First-principles data

## 4H-SiC (P63mc), Ti on Si's site next to interstitial H, 4H polytype, charge -1, Cs symmetry, atom: the defect's H, with 1 Ti and 3 Si as neighbours
r²SCAN results
Einstein frequency along the stiffest axis (all other atoms fixed): 1704 1/cm
Einstein-oscillator wavenumber ν̃_E for one atom vibrating along its second-stiffest axis in an otherwise rigid lattice: 1274 1/cm
single-atom vibrational frequency in the softest direction with all other atoms frozen: 1217 1/cm